| compound | space group | case | measured | method | remark | result |
|---|---|---|---|---|---|---|
| Cu2InAlO4 | P2/m | - | - | MACE-MPA-0 (machine-learned potential) | - | volume 12.3 Å³ per atom |
| barium lead zirconium oxide (BaPbZr2O6) | Pmm2, no. 25 | - | - | DFT-r2SCAN | - | mean electron effective mass 0.72 electron masses |
| ordered Si0.5Ge0.5 | Pmma, no. 51 | -1% biaxial strain in the (001) plane | - | GFN1-xTB (tight binding) | - | energy relative to the unstrained cell 1.745 meV/atom; mean in-plane stress, positive in tension -1.213 GPa |
| MoCoSi | F-43m | - | - | MS2 | doubtful | spin polarisation near the Fermi level 73.98 % |
| sodium lithium tantalum oxide (NaLiTa2O6) | R32, no. 155 | +1.5% uniaxial strain along [1-100] | - | HSE06@PBE | - | calculated smallest direct gap 4.782 eV |
| TiAg3 intermetallic | Pm-3m, no. 221 | - | - | SevenNet-0 (machine-learned potential) | - | shear modulus (Hill average) 21.31 GPa; Young's modulus (Hill average) 59.30 GPa; elastic constant C11 109.3 GPa; elastic constant C12 81.86 GPa; elastic constant C44 28.60 GPa; Poisson's ratio (Hill average) 0.391 |
| PtBi intermetallic | P63/mmc, no. 194 | on the lattice of PtSn | - | DFT-PBEsol | without LO-TO splitting | highest zone-center phonon frequency 199 cm⁻¹ |
| α-WO3 | P4/nmm, no. 129 | +2.25% uniaxial strain along [001] | - | PW91 | doubtful | hole mass (harmonic mean over directions) 1.659 m_e |
| Ge2COS | Cc, no. 9 | +1.5% biaxial strain in the (001) plane | - | MS2 | - | mean electron effective mass 0.35 electron masses |
| ordered Sn0.5Ge0.25Si0.25 | P3m1, no. 156 | +0.75% biaxial strain in the (0001) plane | - | PET-OMAD-S (machine-learned potential) | - | lowest optical phonon at the zone centre (negative if imaginary) 43.74 cm⁻¹ |
| tetragonal YOCl | - | +1.5% biaxial strain in the (110) plane | - | rSCAN | - | calculated band gap 5.57 eV |
| neodymium nickel boride (NdNi4B4) | P42/n, no. 86 | - | - | DFT-PBE | - | volume 10.8 Å³ per atom |
| cubic K3Bi | Fm-3m, no. 225 | - | - | DFT-PBEsol | doubtful: the gap is so narrow that the bands may be inverted | mean electron effective mass 0.04 electron masses |
| niobium phosphide (NbP) | I41md, no. 109 | -3% biaxial strain in the (110) plane | - | PET-OMat-S (machine-learned potential) | - | lowest optical phonon at the zone centre (negative if imaginary) 182.6 cm⁻¹ |
| lead hafnium tin oxide (Pb3HfSn2O9) | Cmmm, no. 65 | on the lattice of Pb3HfTi2O9 | - | SCAN | doubtful | mean electron effective mass 0.29 electron masses |
| zirconium molybdenum telluride (ZrMoTe4) | P2/m, no. 10 | - | - | revPBE | - | density of states within about 0.2 eV of the Fermi level 0.696 states/eV per atom |
| NaZnHCl2 | Pmmm | - | - | DFT-PBE | doubtful | mean electron effective mass 0.79 electron masses |
| Tl3ClBr2 | P-6m2, no. 187 | +2.4% biaxial strain in the (0001) plane | - | DFT-PBE | - | strain normal to the (0001) plane -2.061 % |
| ordered Hf0.5Zr0.5O2 | Pmmn, no. 59 | -0.8% biaxial strain in the (001) plane | - | HSE06@PBE | - | calculated smallest direct gap 6.301 eV |
| merenskyite (PdTe2) | - | -2% biaxial strain in the (0001) plane | - | DFT-PBEsol | without LO-TO splitting | highest zone-center phonon frequency 190 cm⁻¹ |
| Pb3GeSn2 | P3m1, no. 156 | at 6 GPa | - | DFT-r2SCAN | - | change in volume -11.41 % |
| hexagonal BN | - | - | band gap = 6.4 eV (hexagonal, approximate) | PBE0 | - | calculated band gap 5.57 eV |
| alpha-quartz SiO2 | P3221, no. 154 | - | - | DFT-PBE | doubtful | hole mass (harmonic mean over directions) 3.323 m_e |
| InP | P63mc | at 10 GPa | - | DFT-PBE | - | lowest optical phonon at the zone centre (negative if imaginary) 34.88 cm⁻¹ |